formula & case & functional & remark & net s spin on the atom (in its PAW sphere) [electrons] & net p spin on the atom (in its PAW sphere) [electrons] \\
\hline
amorphous indium gallium zinc oxide with an atomic ratio of In:Ga:Zn = 2:1:1 & O atom (neighbours Zn at 1.99 Å (which has 4 O), In at 2.16 Å (6 O), In at 2.19 Å (5 O), Ga at 2.21 Å (5 O); 3.92 Å from the defect) at an O vacancy holding one H (charge 0; as H on metal; the missing O was bonded to 3 In and 1 Zn; nearest metals In at 1.8 Å, Zn at 2.1 Å, In at 2.2 Å, In at 2.4 Å and Ga at 3.3 Å) & r2SCAN meta-GGA & a learned potential made the glass; it may ionize in a larger cell; this form is never the stable one in HSE06 & 0.009 & 0.081 \\